[DFT-PBEsol] Sc2Mn3Fe in P63/mmc, No. 194, magnesium substituting for scandium, 1 out of 12: near-Fermi-level density of states (DOS, window half-width ≈ 0.4 eV) = 1.122 states/eV per atom, spin polarization around the Fermi energy = 3.29 %, total spin moment ms of the cell = 8.659 μ_B, largest local spin magnetic moment μ_spin = 1.033 μ_B
[rev-vdW-DF2] LaY3Te4 in Cmmm, No. 65, neutral interstitial nitrogen atom, 48 atoms/cell: near-Fermi-level density of states (DOS, window half-width ≈ 0.4 eV) = 0.568 states/eV per atom
[DFT-PBEsol] CrMn2Co in P4/mmm, No. 123 (remark: doubtful): near-Fermi-level density of states (DOS, window half-width ≈ 0.4 eV) = 0.680 states/eV per atom, spin polarization around the Fermi energy = 36.22 %, largest local spin magnetic moment μ_spin = 2.321 μ_B
[r2SCAN-L] SrCaIr2Si2 in P4mm, neutral Ca-on-Sr antisite, 24-atom cell: near-Fermi-level density of states (DOS, window half-width ≈ 0.4 eV) = 0.463 states/eV per atom
[rev-vdW-DF2+U] Ba2TiNbO6 in Fm-3m (remark: doubtful): near-Fermi-level density of states (DOS, window half-width ≈ 0.4 eV) = 0.212 states/eV per atom
[rMS-RPBEl] platinum sesquisulfide (Pt2S3) in R-3m, No. 166, neutral vacant sulfur site (site 3 of 3), 40 atoms/cell (remark: doubtful: the average over energy may be far from the value at the Fermi level itself, and can even change the other way): near-Fermi-level density of states (DOS, window half-width ≈ 0.4 eV) = 0.194 states/eV per atom
[r2SCAN+SOC] Hf4PtGa3 in Pmm2, neutral Ga vacancy (site 3 of 3), 32-atom cell: near-Fermi-level density of states (DOS, window half-width ≈ 0.4 eV) = 0.579 states/eV per atom
[DFT (r2SCAN)] famatinite Cu3SbS4, manganese substituting for copper (site 1 of 2), 1 out of 12: near-Fermi-level density of states (DOS, window half-width ≈ 0.4 eV) = 0.277 states/eV per atom, spin polarization around the Fermi energy = -3.84 %, total spin moment ms of the cell = 4.574 μ_B, largest local spin magnetic moment μ_spin = 4.215 μ_B
[DFT-PBEsol] Ca3Cu2O5 in Immm, No. 71: near-Fermi-level density of states (DOS, window half-width ≈ 0.4 eV) = 0.190 states/eV per atom
[DFT-PBEsol] Ga6N3P2As in Pm, No. 6, cadmium substituting for gallium (site 4 of 6), 1 out of 12: near-Fermi-level density of states (DOS, window half-width ≈ 0.4 eV) = 0.081 states/eV per atom
[vdW-DF2] ZrIrIn5 in P4/mmm, No. 123, neutral vacant indium site (11-fold site), 28 atoms/cell: near-Fermi-level density of states (DOS, window half-width ≈ 0.4 eV) = 0.423 states/eV per atom
[hybrid DFT (HSE06)] Co2AlSi2 in P-3m1, No. 164, platinum substituting for cobalt, 1 out of 12: near-Fermi-level density of states (DOS, window half-width ≈ 0.4 eV) = 0.204 states/eV per atom
[N12] Ta5GaSi2 in Fmmm, Sn substituting for Ga, 1 in 4: near-Fermi-level density of states (DOS, window half-width ≈ 0.4 eV) = 0.315 states/eV per atom
[DFT (r2SCAN)] V4Co5Pd in Cm, No. 8 (remark: doubtful): near-Fermi-level density of states (DOS, window half-width ≈ 0.4 eV) = 0.904 states/eV per atom, spin polarization around the Fermi energy = -9.34 %, largest local spin magnetic moment μ_spin = 1.260 μ_B
[hybrid DFT (HSE06)] Zr5In in P-62m, No. 189, cadmium substituting for indium, 1 out of 6: near-Fermi-level density of states (DOS, window half-width ≈ 0.4 eV) = 0.615 states/eV per atom
[DFT-PBEsol] Sr3TiCr2O9 in P3m1, No. 156, neutral vacant oxygen site (next to 2 Cr), 45 atoms/cell: near-Fermi-level density of states (DOS, window half-width ≈ 0.4 eV) = 0.360 states/eV per atom, total spin moment ms of the cell = 0.006 μ_B, largest local spin magnetic moment μ_spin = 1.743 μ_B
[DFT (r2SCAN)] La4AgZn2Al in C2/m, No. 12: near-Fermi-level density of states (DOS, window half-width ≈ 0.4 eV) = 0.889 states/eV per atom
[HSEsol] B2 ruthenium aluminide in Pm-3m, No. 221, cobalt substituting for ruthenium, 1 out of 16: near-Fermi-level density of states (DOS, window half-width ≈ 0.4 eV) = 0.530 states/eV per atom
[DFT (r2SCAN)] Ag3BiSe4 in C2/m, S substituting for Se (next to 4 Ag and 2 Bi), 1 in 16: near-Fermi-level density of states (DOS, window half-width ≈ 0.4 eV) = 0.397 states/eV per atom
[DFT (r2SCAN)] TaNb2Mo2W6 in Cm, No. 8: near-Fermi-level density of states (DOS, window half-width ≈ 0.4 eV) = 0.425 states/eV per atom, enthalpy of mixing ΔH_mix from the C2/m end members TaNb2W8 and TaNb2Mo8 = -2.897 meV atom⁻¹
[DFT-PBEsol] Sr2Pd3CuSb4 in P-4m2, No. 115: near-Fermi-level density of states (DOS, window half-width ≈ 0.4 eV) = 0.388 states/eV per atom
[DFT-PBEsol] MoRuAl4 in Cmmm, No. 65, cadmium substituting for aluminum (next to 9 Al, 2 Mo and 3 Ru), 1 out of 24: near-Fermi-level density of states (DOS, window half-width ≈ 0.4 eV) = 0.821 states/eV per atom
[BEEF-vdW] CuRhCo12Pd2 in Imm2: near-Fermi-level density of states (DOS, window half-width ≈ 0.4 eV) = 0.874 states/eV per atom, spin polarization around the Fermi energy = -61.86 %, largest local spin magnetic moment μ_spin = 1.744 μ_B
[DFT-PBEsol] RuNiSi in Pnma, No. 62: near-Fermi-level density of states (DOS, window half-width ≈ 0.4 eV) = 0.789 states/eV per atom, G_VRH = 101.1 GPa, aggregate Young's modulus Y (VRH) = 268.7 GPa, highest Γ-point phonon frequency of the simulation cell = 404.6 cm^-1, ν (Hill average) = 0.328, vL (polycrystal) = 6.687 km/s
[revTPSS] NbRu2Li in Fm-3m, No. 225: near-Fermi-level density of states (DOS, window half-width ≈ 0.4 eV) = 0.803 states/eV per atom
[DFT (r2SCAN)] EuAu5 in P6/mmm, No. 191, strontium substituting for europium, 1 out of 6: near-Fermi-level density of states (DOS, window half-width ≈ 0.4 eV) = 1.197 states/eV per atom, spin polarization around the Fermi energy = 74.33 %, total spin moment ms of the cell = 35.15 μ_B, largest local spin magnetic moment μ_spin = 6.525 μ_B
[OFR2] VFeIrPt in Pmmm, No. 47, osmium substituting for iron, 1 out of 8 (remark: doubtful): near-Fermi-level density of states (DOS, window half-width ≈ 0.4 eV) = 0.705 states/eV per atom, spin polarization around the Fermi energy = -40.66 %, total spin moment ms of the cell = 12.21 μ_B, largest local spin magnetic moment μ_spin = 2.750 μ_B
[DFT (r2SCAN)] CsRbCd2Sb2 in P4mm, No. 99: near-Fermi-level density of states (DOS, window half-width ≈ 0.4 eV) = 0.110 states/eV per atom
[DFT-PBEsol] SrCo2Ga3 in Cmcm, No. 63, neutral native cobalt interstitial, 24 atoms/cell: near-Fermi-level density of states (DOS, window half-width ≈ 0.4 eV) = 0.763 states/eV per atom, spin polarization around the Fermi energy = -10.40 %, total spin moment ms of the cell = 1.537 μ_B, largest local spin magnetic moment μ_spin = 1.024 μ_B
[DFT (LDA)] ScAuGa in P-6m2, No. 187: near-Fermi-level density of states (DOS, window half-width ≈ 0.4 eV) = 0.539 states/eV per atom
[r2SCAN+D3(BJ)] La12Y3In in P4/mmm, neutral La vacancy (site 4 of 5), 32-atom cell: near-Fermi-level density of states (DOS, window half-width ≈ 0.4 eV) = 1.347 states/eV per atom
[HISS] MgIn5Se8 in I-4m2, neutral C interstitial, 28-atom cell: near-Fermi-level density of states (DOS, window half-width ≈ 0.4 eV) = 0.065 states/eV per atom